DFT results

MnSc2HfS6 [R3]; HSE; calculated minimum direct energy gap 2.57 eV; calculated band gap including spin-orbit coupling 2.42 eV
La2ScTaO7 [Imma]; HSE; calculated minimum direct energy gap 5.10 eV; calculated band gap including spin-orbit coupling 4.99 eV; calculated lowest direct bandgap including spin-orbit interaction 4.99 eV
Tl2Ni3Se4 [Fmmm]; HSE; calculated minimum direct energy gap 0.99 eV; calculated band gap including spin-orbit coupling 0.85 eV; calculated lowest direct bandgap including spin-orbit interaction 0.91 eV
K2Tc3S6 [C2/c]; HSE; calculated minimum direct energy gap 1.77 eV; calculated band gap including spin-orbit coupling 1.76 eV
FrMg4Sb3 [P4/mmm]; HSE; calculated minimum direct energy gap 1.55 eV; calculated band gap including spin-orbit coupling 1.20 eV; calculated lowest direct bandgap including spin-orbit interaction 1.32 eV
Rb2K3PuO6 [C2/m]; HSE; calculated minimum direct energy gap 3.53 eV
C15H17AgN2O2S [P-1]; HSE; calculated minimum direct energy gap 4.11 eV; calculated band gap including spin-orbit coupling 3.99 eV
CsRb2PbBr5 [Immm]; HSE; calculated minimum direct energy gap 3.47 eV; calculated band gap including spin-orbit coupling 2.77 eV; calculated lowest direct bandgap including spin-orbit interaction 2.85 eV
ordered Hg0.75Cd0.25S [I-42m]; GW (G0W0@HSE06); calculated minimum direct energy gap 1.05 eV; quasiparticle weight at the valence band maximum 0.76; quasiparticle weight at the conduction band minimum 0.80; calculated band gap including spin-orbit coupling 0.99 eV; calculated lowest direct bandgap including spin-orbit interaction 0.99 eV
Rb2AgLuCl6 [Fm-3m]; HSE; calculated minimum direct energy gap 5.68 eV; calculated band gap including spin-orbit coupling 5.07 eV
LiCa2MnH6 [Fm-3m]; HSE; calculated minimum direct energy gap 3.57 eV; calculated band gap including spin-orbit coupling 3.56 eV
Li2PaWO6 [P-1]; HSE; calculated minimum direct energy gap 1.24 eV
KTl5Br6 [C2/m]; HSE; calculated minimum direct energy gap 3.20 eV; calculated band gap including spin-orbit coupling 2.93 eV; calculated lowest direct bandgap including spin-orbit interaction 2.94 eV
SrFePuO6 [P-31c]; HSE; calculated minimum direct energy gap 2.79 eV
Rb3Sc2TiTe6 [C2/m]; HSE; calculated minimum direct energy gap 1.53 eV
FrAgF4 [Immm]; HSE; calculated minimum direct energy gap 3.90 eV; calculated band gap including spin-orbit coupling 3.66 eV; calculated lowest direct bandgap including spin-orbit interaction 3.66 eV